Calculated properties

formula & symmetry & system & functional & remark & result \\
\hline
MgAgCu$_{2}$ & P4/mmm & on the lattice of MgRhCu2 & HSE & - & DOS near E$_{F}$ (about ±0.2 eV) 0.228 states/eV per atom; mean Fermi speed 12.58 10⁵ m/s \\
Sr4CdAg3In4 & Pm & - & r²SCAN & - & average volume per atom 28 Å³/atom \\
RbKPdBr$_{3}$Cl & Pm & - & PET-MAD-S 1.6 (machine-learned potential) & - & compression modulus 12 GPa \\
antiperovskite Sr$_{3}$SnO & Pm-3m & -2.4% biaxial strain in the (001) plane & r²SCAN & without LO-TO splitting & maximum zone-center phonon frequency (no LO-TO splitting) 291 cm-1 \\
Zn$_{4}$S$_{2}$SeTe & P3m1 & - & BEEF-vdW & - & computed minimum direct band gap 0.240 eV \\
SiGe & Iba2 & - & DFT-LDA & - & DOS near E$_{F}$ (about ±0.2 eV) 0.164 states/eV per atom \\
Ir2PtNi & Pmmm & - & SG4 & - & compression modulus 327 GPa \\
CdB$_{2}$O$_{4}$ & Cccm & - & GGA-PBEsol & - & lowest zone-centre optic mode frequency (negative when imaginary) 43.17 cm-1; average ε$_{∞}$ 3.534; directionally averaged long-wavelength refractive index 1.880 \\
SbInTe3 & P21/m & - & PET-OMAD-S (machine-learned potential) & - & ΔE$_{f}$ -0.2 eV per atom \\
SrHgF$_{4}$ & P4/nmm & 2 + 2 superlattice & GGA-PBEsol & - & conduction-band effective mass 0.54 m₀ \\
antifluorite Li$_{2}$Te & - & -0.5% biaxial strain in the (001) plane & r²SCAN & - & E(ε) − E(0) 0.198 meV/atom; direction-averaged in-plane stress σ$_{ip}$ (positive for tension) -0.277 GPa \\
Na$_{2}$LiAg$_{3}$C$_{6}$ & R32 & +0.75% uniaxial strain along [11-20] & GGA-PBEsol & - & E(ε) − E(0) 0.039 meV/atom; tension-positive uniaxial stress 0.087 GPa \\
Fe$_{2}$SiGe & P4/mmm & - & r²SCAN & - & C$_{33}$ 443.0 GPa; C$_{44}$ 58.70 GPa; VRH Poisson's ratio 0.336; longitudinal wave velocity of the polycrystalline aggregate 6.622 km s⁻¹; polycrystalline shear wave velocity 3.288 km s⁻¹; Debye temperature derived from elastic moduli 495.4 K \\
CsTlIn2I4 & P2/m & - & GGA-PBEsol & - & G$_{VRH}$ 5.98 GPa; E$_{Hill}$ 15.92 GPa; VRH Poisson's ratio 0.330; longitudinal wave velocity of the polycrystalline aggregate 2.151 km s⁻¹; polycrystalline shear wave velocity 1.083 km s⁻¹ \\
Zr$_{2}$TiPt & P4/mmm & on the lattice of Zr2TiNi & DFT-LDA & - & lowest zone-centre optic mode frequency (negative when imaginary) 121.8 cm-1 \\
In$_{2}$BP$_{3}$ & I-4m2 & - & GGA-PBEsol & - & C$_{33}$ 155.3 GPa; C$_{44}$ 48.71 GPa; VRH Poisson's ratio 0.297; H$_{V}$ (empirical estimate) 6.088 GPa; longitudinal wave velocity of the polycrystalline aggregate 5.505 km s⁻¹; polycrystalline shear wave velocity 2.958 km s⁻¹ \\